Calculated properties

SnPbGe3Si [Cc] was studied in rSCAN, where its calculated electronic band gap equals 0.00 eV.
Within r²SCAN+D3(BJ), Ti2Re2S7Te [Pm] (on the lattice of W2Re2S7Te) is found to have a calculated electronic band gap of 0.00 eV.
Within PBEsol+SOC, Ta3MnFe2 [P4/mmm] is found to have a calculated electronic band gap of 0.00 eV.
Within WC, Mg2STe [Cm] is found to have a calculated electronic band gap of 1.38 eV.
Zn2Pb2SSe2Te [Amm2] was studied in B1WC, where its calculated electronic band gap equals 1.21 eV.
Within PBEsol, PbZn2O3 [Immm] (at 10 GPa) is found to have a calculated electronic band gap of 1.64 eV.
Within TM, Zn4MnSe4Te [I-4] is found to have a calculated electronic band gap of 1.19 eV.
Ag4Mg5Tl [P4/mmm] was studied in vdW-DF-cx, where its calculated electronic band gap equals 0.00 eV.